formula, symmetry, system, method, remark, valence band maximum below the vacuum level [eV]
PbClBr (1 1 0), Pnma, slab thickness = 7.8 Å, HSEsol, -, 7.4
Bi2SSeI2, -, "Cl substituting for I (site 2 of 2) in a sheet, 1 in 12", hybrid DFT (HSE06), doubtful, 6.6
AgPSe (1 0 0), Pnma, slab thickness = 12.3 Å, HISS+SOC, -, 4.8
Ti4SnTe8 (0 0 1), F-43m, slab thickness = 5.6 Å, hybrid DFT (HSE06), doubtful, 5.2
KNaNbOF5 (1 0 0), P4/nmm, slab thickness = 8.9 Å, hybrid DFT (HSE06), -, 9.2
Na2H6PtO6, P-3, "free-standing 2D crystal, 2 monolayers", r²SCAN+rVV10, -, 4.9
Cs2PtF4Cl2 (1 0 0), I4/mmm, slab thickness = 13.9 Å, DFT (r2SCAN), -, 7.0
ScPoBr, Pmmn, "free-standing 2D crystal, 2 monolayers", r²SCAN+D3(BJ)-ATM, -, 4.9
YF3, P-3c1, "(0001) surface, 3.5 Å film", hybrid DFT (HSE06), -, 10.0
ordered In0.25Ga0.75Se0.75S0.25, Pm, "free-standing 2D crystal, 2 monolayers", r²SCAN+D3(BJ), doubtful, 5.6
SrTcO3 (1 0 0), C2/m, slab thickness = 12.2 Å, HISS, -, 4.7
PbSnS2 (0 1 0), Pmmn, slab thickness = 5.8 Å, hybrid DFT (HSE06), -, 4.6